Calculations on Ta-site Er in B-tantalum pentoxide with r2SCAN with HSE06 band edges + a polaron self-interaction correction (remark: a charge may not be stable; such peaks were too low in GaN) yield a PL peak position for radiative electron capture by the -1 charge state of 2.24 eV.

With r2SCAN+rVV10 with HSE06 band edges, we obtain for Mo-site Co in 3R-molybdenum disulfide [R3m, rhombohedral] (remark: such peaks were too low in GaN; this method missed its lab check on levels) a PL peak position for radiative electron capture by the 0 charge state of 0.63 eV.

With r2SCAN with HSE06 band edges, we obtain for an interstitial Ni atom in cubic boron nitride (remark: a lower state may be missing; such peaks were too low in GaN) a PL peak position for radiative electron capture by the +1 charge state of 2.58 eV.

With r2SCAN with HSE06 band edges, we obtain for an interstitial Al atom in hafnium silicate (HfSiO4) [I41/amd, tetragonal] (remark: a lower state may be missing; the guest may have taken a host atom's site; the carriers may be the host's own; a charge may not be stable; such peaks were too low in GaN) an emission peak energy for radiative hole capture in charge state -3 of 4.62 eV.

With r2SCAN+rVV10 with HSE06 band edges, we obtain for In-site Fe in zincblende indium phosphide [F-43m, cubic] (remark: such peaks were too low in GaN; this method missed its lab check on levels) an emission peak energy for radiative hole capture in charge state -1 of 0.80 eV.

Calculations on an interstitial F atom in ferroelectric orthorhombic hafnium oxide with r2SCAN with HSE06 band edges (remark: a lower state may be missing; such peaks were too low in GaN) yield a PL peak position for radiative electron capture by the 0 charge state of 3.07 eV.

Calculations on Zr-site Cd in monoclinic zirconia with r2SCAN with HSE06 band edges + a polaron self-interaction correction (remark: a charge may not be stable; such peaks were too low in GaN) yield a PL peak position for radiative electron capture by the -1 charge state of 3.02 eV.

With r2SCAN with HSE06 band edges + a polaron self-interaction correction, we obtain for Al-site Na in alpha-alumina (remark: such peaks were too low in GaN) a PL peak position for radiative electron capture by the -1 charge state of 4.12 eV.

With r2SCAN+rVV10 with HSE06 band edges, we obtain for Al-site Ta in B3 aluminum antimonide (remark: such peaks were too low in GaN) a PL peak position for radiative electron capture by the +1 charge state of 1.20 eV.

With r2SCAN with HSE06 band edges, we obtain for an interstitial Co atom in cubic boron arsenide [F-43m, cubic] (remark: a lower state may be missing; such peaks were too low in GaN) an emission peak energy for radiative hole capture in charge state 0 of 0.91 eV.

Calculations on Si-site P in zircon (ZrSiO4) with r2SCAN with HSE06 band edges + a polaron self-interaction correction (remark: a charge may not be stable; such peaks were too low in GaN; this method missed its lab check on levels) yield an emission peak energy for radiative hole capture in charge state 0 of 4.71 eV.

With r2SCAN with HSE06 band edges, we obtain for N-site As in Al7InN8 [Cm, monoclinic] (ordered alloy, Wyckoff position 2a, coordinated by 4 Al at an average distance of 1.94 Å) (remark: such peaks were too low in GaN) a PL peak position for radiative electron capture by the +1 charge state of 2.54 eV.

Calculations on Se-site Br in AsGeSe [Pnna, orthorhombic] with r2SCAN+rVV10 with HSE06 band edges (remark: such peaks were too low in GaN; this method missed its lab check on levels) yield an emission peak energy for radiative hole capture in charge state -1 of 1.25 eV.

With r2SCAN with HSE06 band edges, we obtain for Al-site Pt in 2H-aluminum nitride (remark: such peaks were too low in GaN) an emission peak energy for radiative hole capture in charge state -1 of 2.35 eV.

With r2SCAN with HSE06 band edges + a polaron self-interaction correction, we obtain for Hf-site La in HZO (HfZrO4) [Cmmm, orthorhombic] (remark: such peaks were too low in GaN; this method missed its lab check on levels) a PL peak position for radiative electron capture by the 0 charge state of 3.44 eV.

Calculations on Li-site Sn in ferroelectric lithium tantalate [R3c, rhombohedral] with r2SCAN with HSE06 band edges (remark: such peaks were too low in GaN) yield an emission peak energy for radiative hole capture in charge state +1 of 2.38 eV.